clean Ir(100) surface after uptake of 3.4 Cl atoms/nm², reaction Cl(g) → Cl(surface), 1.18 nm² cell by rev-vdW-DF2//r2SCAN+rVV10 (remark: r2SCAN+rVV10 missed its lab check) -> mean reaction energy (from zero up to this coverage) -3.48 eV
surface reaction C5H5* → cyclo[CCHCHCHCH]* + H* over Rh(100) by optB88-vdW//rev-vdW-DF2 (remark: not checked against measurements) -> reaction energy (each species adsorbed separately) 0.85 eV
wurtzite GaN in P63mc, Fe on Ga's site next to interstitial N, charge 0, spin 2, about Cs symmetry, nucleus: Ga with 4 N at 1.94 to 1.96 Å, 3.16 Å from the atom with the most spin, mean of 2 alike by DFT-HSE06 (remark: the isotropic part lacks core polarization) -> principal ⁶⁹Ga hyperfine value (smallest in size) 7.20 MHz, principal ⁶⁹Ga hyperfine value (middle in size) 8.23 MHz, principal ⁶⁹Ga hyperfine value (largest in size) 10.6 MHz
non-crystalline In–Ga–Zn oxide with [In]:[Ga]:[Zn] = 3:1:1, O atom (bonded to 2 In and 1 Ga; 3.10 Å from the defect) at interstitial H (charge -1; as a hydroxyl; nearest metals Ga at 2.5 Å, In at 2.7 Å, Ga at 2.7 Å, In at 2.9 Å and Ga at 3.1 Å) by DFT-r2SCAN (remark: not checked against measurements; a learned potential made the glass; it may ionize in a larger cell; metals trap two of the electrons, and in HSE06 such forms are almost never as stable as charge +1; includes a lasting rearrangement of the glass; without the cell's charged background, about 0.2 eV higher per unit of positive charge; with the core hole its sign may differ) -> initial-state O 1s binding-energy shift (relative to its element's mean in the defect-free film) -0.38 eV, initial-state O 1s binding-energy shift (relative to the same atom without the defect) -0.20 eV
the reaction Sc(MeCp)3(g) + SiH2Cl2(g) → ScSi(s) + 3 cyclo[C(CH2)CHCHCHCH](g) + 3/2 H2(g) + 2 HCl(g) by r2SCAN+rVV10//rev-vdW-DF2 (remark: this method missed its lab check, putting depositions too far uphill) -> electronic reaction energy 7.77 eV, reaction free energy with each gas at 1 bar (200 °C) 4.25 eV, reaction free energy with each gas at 1 bar (300 °C) 3.63 eV, reaction free energy with each gas at 1 bar (400 °C) 3.01 eV
IGZO in No. 10, N interstitial defect, Ga and Zn ordered in rows, charge 0, spin 1/2, about Cs symmetry, nucleus: In with 5 O at 2.16 to 2.19 Å and 1 N at 2.18 Å, 2.18 Å from the atom with the most spin by PBEsol on HSE06 geometries -> quadrupole coupling eQVzz/h of ¹¹⁵In 122 MHz, net spin on the atom (in its Voronoi cell) -0.002 electrons
SiH3N(C(CH3)(NCH(CH3)2))(CH(CH3)2)/Cu(111) by r2SCAN+rVV10//rev-vdW-DF2 (remark: the same calculation in rev-vdW-DF2 missed its lab check on binding energies; a lower, chelated state may have been missed) -> harmonic free energy of adsorption at 10 Pa (200 °C) -0.06 eV, harmonic free energy of adsorption at 10 Pa (300 °C) 0.25 eV, harmonic free energy of adsorption at 10 Pa (400 °C) 0.56 eV
α-cristobalite SiO2(101) with 4.9 Q³ silanols/nm², Ta atom (bonded to 5 I, and to O of the surface) of intact adsorbed TaI5, coverage 0.61 per nm² by HSE06 ΔSCF on r2SCAN+rVV10 geometries (remark: not checked against measurements; less sure for a transition metal in a compound) -> core-level Ta 4f7/2 binding-energy shift (relative to Ta bonded to 5 I in gaseous TaI5) -0.21 eV
a-In-Ga-O (cation ratio In:Ga = 1:5), Ga atom (bonded to 5 O and 1 H; to 6 O without the defect; 2.13 Å from the defect) at an O vacancy holding one H (charge +1; as H on metal; the missing O was bonded to 3 Ga; nearest metals Ga at 2.0 Å, Ga at 2.1 Å, Ga at 2.2 Å, In at 3.5 Å and In at 3.7 Å) by LAK on r2SCAN geometries (remark: such values missed their lab check; a learned potential made the glass; the sign means little, as η is near 1) -> quadrupole coupling C_Q of ⁷¹Ga -12.6 MHz
H/4H-SiC(000-1) at a coverage of one H on every surface C site, etch step H(g) → H (on the site's own C), with the surface's Si-C (the named bond) parted, which frees CH4 (the first reaction of H• near the C-Si back bond of (*Si)CH3; once the site has reacted with 2 H2), 0.98 nm² cell by r2SCAN+rVV10 (remark: on the hexagonally stacked one of this polytype's two terraces; charges from the smooth valence density) -> Bader charge of the reacting C atom at the transition state -0.39 e, Bader charge of the reacting H atom at the transition state -0.12 e
wurtzite CdSe (P63mc) with In on 6.25% of the Cd sites (1.1×10²¹ cm⁻³), periodic array of neutral dopants, at the undoped r2SCAN+rVV10 lattice, no spin-orbit coupling by LAK on r2SCAN geometries (remark: not checked against measurements) -> Fermi level above the conduction band edge (undoped host with as many electrons in jellium) 1.422 eV
regular Si-O bond near the interface of HfO2/nitrided SiO2 on Si(001), 1.4 Å into the amorphous SiO2 from interface 2, the first interface of SiO2 with HfO2, total charge 0, reaction: among the atoms of Si-O + a free H atom, a step that breaks Hf-O and Hf-O and forms Hf-O, Hf-O, Hf-O and O-H by HISS (remark: one path at one site in one model; a more direct path may be much lower; the path may cross electronic states; may include a change elsewhere in the stack; not checked against measurements) -> forward barrier 1.17 eV
zirconium disilicide in No. 63, freestanding 3.22 nm thick membrane with (010) surface orientation, made, 21 atomic layers, both faces Si-terminated and cut 2.14 Å above the next Zr layer by PBEsol on rescaled r2SCAN geometries (remark: not checked against measurements) -> excess energy over the bulk crystal (0 K, surplus atoms referred to diamond Si) 0.121 eV/atom, excess energy per nominal surface area (0 K, surplus atoms referred to diamond Si) 1.89 J/m²
the aqueous oxidation of the Si-H bond of Si-H at a corner of a ten-atom cage cut from silicon and capped with H, as on a (111) face (a cluster model of silicon) by ClO⁻, 3 further explicit waters, etchant at 1 mol/L, multistep oxidation by ωB97M-V/SMD//B3LYP-D4 (remark: this method missed its lab check; only the oxidant's O transfer was searched, and its Cl transfer may be much faster) -> Gibbs energy barrier at 25 °C (largest rise from the reactants or any minimum reached first) 94.0 kJ/mol, log10 of the Eyring rate per bond in s⁻¹ (25 °C, 1 mol/L of etchant) -3.7, log10 of the second-order Eyring rate constant per bond in L mol⁻¹ s⁻¹ (25 °C, dilute limit) -3.7
Ru in P63/mmc, solute W on the (0001) surface, unreconstructed, with the B step (close-packed, with a triangular microfacet), on the vicinal (01-19) surface with terraces 10.5 Å wide on average, between A and B steps in turn, one W per 8.1 Å of step, with W in place of a top-layer Ru atom at the step's foot by DFT-PBEsol -> magnetic moment of W 0.0 μB
hafnium diboride in No. 191, N at a vacancy trap on the Hf sublattice, N next to 2 B, including the vacancy's formation, N taken from N2 gas, removed Hf referred to the pure element by PBEsol on rescaled r2SCAN geometries (remark: not checked against measurements) -> solution energy (without zero-point energy) 7.44 eV, solution energy (with zero-point energy from r2SCAN) 7.46 eV
HfO2, recoiling O atom, monoclinic baddeleyite structure, axes a < b < c, β = 99°, bonded to 3 Hf, 192-atom cell at 0 K, kicked about 3° off [001], 69° from pointing at a bonded neighbour, on a line that passes 1.0 Å from the O atom 2.6 Å ahead, one trajectory after a recoil of 24.8 eV by r2SCAN molecular dynamics (remark: may be off, as a trajectory didn't conserve energy well) -> potential energy over the perfect crystal's (at 311.49 fs) 13.20 eV, potential energy over the perfect crystal's (at 468.99 fs) 11.07 eV, potential energy over the perfect crystal's (at 701.48 fs) 8.69 eV
bare Ta(110) surface, ordered monolayer of the phosphonic acid C12H24F3O3P (R-PO(OH)2 → RPO3H* + ½ H2, R = 12,12,12-trifluorododecyl), 4.35 molecules per nm², 1 per cell by rev-vdW-DF2 (remark: not checked against measurements) -> reaction energy per molecule (from the uncoated surface and the gas, negative if favourable) -4.00 eV, reaction energy per area (from the uncoated surface and the gas, negative if favourable) -17.4 eV/nm², work function of the uncoated surface 4.98 eV
one zirconium atom incorporated on the silicon sublattice of CoSi at 3.0 Å below the Co/Si-terminated (100) face by RPBE on rescaled rev-vdW-DF2 geometries (remark: the same calculation in rev-vdW-DF2 missed its lab check on pure metals) -> segregation energy (from the like site 4.4 Å deep, negative if this site is favored) -0.16 eV
the transition state in the aqueous cleavage of the Ge-H bond of GeH2(SiH3)-H (a cluster model of SiGe) by HF2⁻ with NH4⁺, 3 further explicit waters, etchant at 1 mol/L, its parts already together, direct path with no adduct; at this point: Ge-F forms, Ge-H breaks and H transfer by ωB97M-V/SMD//B3LYP-D4 -> Ge-H Wiberg bond order (bond to the leaving group) 0.35, intrinsic atomic orbital charge on the central Ge 0.53 e, intrinsic atomic orbital charge on the leaving H -0.25 e, Ge-F Wiberg bond order (forming bond) 0.36
tungsten carbide in No. 187, interstitial Cd diffusion by PBEsol on r2SCAN geometries (remark: not checked against measurements) -> migration barrier (within the (001) plane) 1.60 eV, upper bound on the migration barrier (in all three dimensions) 4.54 eV, solution energy at the highest saddle (against bulk Cd) 15.72 eV, energy of the true interstitial above the lowest form, where it takes a host atom's site 0.79 eV, migration barrier as a true interstitial, never resting on a host atom's site 4.07 eV
Ge(111), with one H on each top Ge atom, etch step (*Ge)GeH2F → *GeH + GeHF(g) (GeHF leaving), 1.25 nm² cell by HSE06-D3(BJ)//r2SCAN+rVV10 with a CCSD(T) cluster correction (remark: r2SCAN+rVV10 missed its lab check on desorption) -> reaction energy (to the separated products) 1.71 eV
isolated In atom on free-standing monolayer 1H-MoS2 stretched biaxially by 6%, with two closest-spaced S vacancies on opposite faces by r2SCAN+rVV10 (remark: this method missed its lab check; the saddle is unconfirmed) -> energy relative to the free atom (at the transition state for passing through) -2.74 eV, energy relative to bulk In (at the transition state for passing through) -0.09 eV, energy relative to an adatom on the pristine sheet (at the transition state for passing through) -0.43 eV
ordered Hf0.5Zr0.5O2 in No. 7, C–W defect pair (C_O–W_Hf), polar orthorhombic phase, Hf and Zr in alternate (001) planes, charge +1, spin 1/2, on the O site with 2 Hf and 1 Zr at a mean 2.11 Å, about C1 symmetry, nucleus: O with 2 Hf at 2.03 to 2.17 Å and 1 Zr at 2.15 Å, 2.7 Å from the atom with the most spin by PBEsol on HSE06 geometries (remark: this charge is never the stable one) -> isotropic ¹⁷O hyperfine coupling a -7.84 MHz, axial ¹⁷O hyperfine coupling b (A∥ = a + 2b) -4.56 MHz, quadrupole coupling eQVzz/h of ¹⁷O 1.55 MHz, net spin on the atom (in its Voronoi cell) 0.029 electrons
surface reaction cyclo[CCHCHCHCHCH](a) → CHCHCHCHCHC(a) on the Co(0001) facet by r2SCAN+rVV10//rev-vdW-DF2 (remark: the same calculation in rev-vdW-DF2 missed its lab check) -> activation barrier from the adsorbed reactant 0.86 eV
a-In-Zn-O (cation ratio In:Zn = 1:2), Zn atom (bonded to 5 O; 3.71 Å from the defect) at interstitial H (charge -1; as H on metal; nearest metals Zn at 1.6 Å, In at 1.8 Å, Zn at 2.3 Å, Zn at 3.3 Å and In at 3.4 Å) by DFT-r2SCAN (remark: not checked against measurements; a learned potential made the glass; usually not the lowest form at this charge; without the cell's charged background, about 0.2 eV higher per unit of positive charge; with the core hole its sign may differ) -> initial-state Zn 1s binding-energy shift (relative to its element's mean in the defect-free film) -0.30 eV, initial-state Zn 1s binding-energy shift (relative to the same atom without the defect) -0.14 eV
cubic (zinc-blende) ZnS(110) with H2S adsorbed two-thirds molecularly and one-third dissociatively as SH and H, at one molecule per surface Zn site, band of the wag of SH2 bonded to Zn (mixed with the rock of SH2 bonded to Zn; the lower in wavenumber of 2 such; one mode per cell) at the reacting site after the step S-H* + SiMe3(NMe2) → S-SiMe3* + HNMe2, 1.2 nm² cell by DFT-PBEsol (remark: the product may have lower forms) -> harmonic wavenumber 535 cm-1
GaAlAs2:C (P-4m2, [C] = 6.8×10²⁰ cm⁻³, 6.25% of Al sites), ordered alloy, periodic array of neutral dopants, at the undoped r2SCAN lattice, site symmetry -42m by DFT-r2SCAN (remark: not checked against measurements) -> mean nearest-neighbor distance of C 2.172 Å, displacement of C from the lattice site 0.00 Å, magnetic moment per dopant 0.87 μB, mean nearest-neighbor distance of the replaced atom in the undoped host 2.454 Å
a-In-Ga-O (cation ratio In:Ga = 1:1), In atom (neighbours O at 2.08, 2.15, 2.16, 2.22 and 2.44 Å; H at 1.82 Å; nearest metal Ga at 3.03 Å; 1.82 Å from the defect) at an O vacancy holding one H (charge -1; as H on metal; the missing O was bonded to 3 In and 1 Ga; nearest metals In at 1.6 Å, Ga at 1.7 Å, In at 2.4 Å, In at 2.4 Å and Ga at 3.6 Å) by r2SCAN ΔSCF (remark: not checked against measurements; a learned potential made the glass; metals trap two of the electrons, and in HSE06 such forms are almost never as stable as charge +1; without the cell's charged background, about 0.2 eV higher per unit of positive charge) -> core-level In 3d binding-energy shift (relative to its element's mean in the defect-free film) -0.01 eV
O vacancy near the amorphous La2O3/amorphous SiO2 interface, 2.4 Å into the amorphous La2O3 from interface 1 by HISS (remark: one site in one model; the glass itself may hold the carrier; a broken-symmetry spin state; the same calculation in HSE06 missed its lab check) -> transition level above valence band of amorphous La2O3 (-1/-2) 5.24 eV
W impurity at the coincidence-matched Rh(111)/bilayer-graphene heterointerface, one solute atom per 0.81 nm², matched at 13:16 surface cells, rotated by 13.9°, graphene strained by -1.6% and -1.6% by r2SCAN+rVV10 (remark: not checked against measurements; an idealized interface, with no sites tried inside the graphene; the host has moments that may be an artifact) -> free-surface segregation energy from a substitutional site in bulk Rh (negative if bound) (solute on the graphene fracture surface) 8.94 eV
bare α-Al2O3(1-102), ordered monolayer of the thiol C10H5F17S (R-SH → RS* + H*, R = 1H,1H,2H,2H-perfluorodecyl, H* on a surface anion), 2.05 molecules per nm², 1 per cell by r2SCAN+rVV10 on rev-vdW-DF2 geometries (remark: this kind of calculation missed its lab check; such changes were mostly too negative) -> change in work function on coating (the step in the vacuum level, with no band bending) 0.06 eV